Crystal  Space group  Case  experimental value  Functional  Remark  Result
tetragonal hafnium oxide  -  nitrogen on the oxygen site, 12.5% N doping, +1% biaxial strain in the (001) plane  -  PBE  -  unit cell dimension c 5.377 Å; average distance from the dopant site to its 2 nearest neighbors 2.143 Å; atomic volume change ΔΩ/Ω0 3.144 %
Ag6SnSb  Pmm2  neutral silver vacancy (site 4 of 4), simulation box of 32 atoms  -  PBE  -  electronic density of states near the Fermi level (within about 0.4 eV) 0.289 states/eV per atom
LuNbO4  P21  (001) surface, 5.3 Å film  -  PBE  -  surface energy 1.70 J m-2
α-silicon nitride  -  antimony on the silicon site (site 2 of 2), 1 of 12 replaced  -  PBEsol  -  total spin moment per cell 1 μ_B; maximum local spin moment 0.141 μ_B
Na2TaAsO6  R-3  -  -  MACE-MPA-0 (machine-learned potential)  -  E_form -2.15 eV atom⁻¹
strontium hydride  Fm-3m  neutral hydrogen vacancy, simulation box of 24 atoms  -  revPBE  doubtful: the moment doesn't fit the electron count, so bands are partly filled on this k-mesh  total spin moment per cell 0.778 μ_B; maximum local spin moment 0.021 μ_B
h-gallium telluride  -  -  GaTe (C2/m): formation enthalpy -78.8 kJ/mol (298 K, calorimetry)  PBE+D3(BJ)  -  E_form -0.31 eV atom⁻¹
ordered WS1.25Se0.75  Cm  two-dimensional crystal, 1L nanosheet  -  PBE+D3(BJ)  -  cleavage energy Ecl 0.57 J m-2
HfTa2C3  P-3m1  neutral tantalum vacancy, 24-atom supercell, referenced to the pure elements  -  r2SCAN  -  formation enthalpy 5.35 eV
SnGe2  Imm2  -  -  PET-OMat-S (machine-learned potential)  -  mean atomic volume 27.9 Å³/atom
ZnNi3TiSiO8  R3m  -  -  CHGNet 0.3.0 (machine-learned potential)  -  transverse wave speed cT in a polycrystalline solid 2.999 km/s; Debye temperature from elastic constants 461.2 K
ordered Si0.5Ge0.5C  P-4m2  -  -  r2SCAN  -  unit cell dimension a 3.156 Å; unit cell dimension c 8.920 Å; D_calc 4.663 g/cm3; mean NN distance 1.922 Å; minimum interatomic distance excluding H atoms 1.897 Å
Ga2TeS  R3m  sheet, 2 layers  -  r2SCAN+D3(BJ)  doubtful  CBM depth below vacuum 4.87 eV
AlBN2  P3m1  (11-20) surface, 10.0 Å film  -  WC  -  CBM depth below vacuum 2.34 eV
wurtzite aluminum nitride  P63mc  (10-10) facet, 8.1 Å thick film  AlN (P63mc): electron affinity 1.9 eV  HSE06@PBE  -  CBM depth below vacuum 2.73 eV
AlGa2P3O12  C2  -  -  PBE  -  calculated electronic band gap 4.65 eV